Calculated properties

crystal; symmetry; system; method; remark; result
Al₀.₉Sn₀.₁O₁.₅₅/gallium nitride interface; -; -; r2SCAN; a learned potential made the glass; "volumetric mass density of the gate dielectric 3.453 g cm⁻³; relative permittivity of the insulating film at optical frequencies 2.862"
La₅O₂NS₄; C2/m; S_O defect, most favourable growth environment for this defect, position 4i, (x, y, z) = (0.5, 0, 0.09); r2SCAN with HSE06 band edges; further charges may be stable; defect formation energy ΔHD,q (q = 0, EF = EV) 1.01 eV
Ti₇VN₈; Fm-3m; neutral Va_V defect, V-rich regime; r2SCAN; ends as Ti on V's site, 4.2 Å from a vacancy of Ti; ΔEf 1.7 eV
Fr₂BiF₆; P-3m1; -; r2SCAN; -; effective mass of electrons 7.30 m0
Ba₈IrIn₂; C2/m; 193Ir Mössbauer effect; r2SCAN; -; "QS(Ir) -2.95 mm/s; Vzz at the Ir nucleus -18.7 ×10²¹ V/m²; iridium electric field gradient (EFG) asymmetry parameter 0.36"
Na2LiIrH6; P-3m1; 193Ir Mössbauer spectrum; r2SCAN; -; "QS(Ir) 0.33 mm/s; Vzz at the Ir nucleus 2.13 ×10²¹ V/m²; iridium electric field gradient (EFG) asymmetry parameter 0.00"
Ca₃BN₃; P4/mmm; Va_B defect; r2SCAN with HSE06 band edges; -; "zero-phonon line (ZPL) for electron capture at q = +1 0.66 eV; reorganization energy for electron capture by the q = +1 defect 0.75 eV; mean energy of the phonons coupled to electron capture by a center of charge +1 78 meV; Huang–Rhys factor S (lower bound, electron capture, q = +1) 9.7; classical ΔEb for nonradiative electron capture at charge +1 0.00 eV"
La₂Pd₃PtGe₄; P-4m2; -; r2SCAN; -; "Vzz at the Pt nucleus -0.21 ×10²¹ V/m²; platinum electric field gradient (EFG) asymmetry parameter 0.00"